| compound | space group | theory | surface energy σ [J m⁻²] |
|---|---|---|---|
| La<sub>2</sub>BaSe<sub>4</sub>(100) | I-42d, no. 122 | DFT-r2SCAN | 0.60 |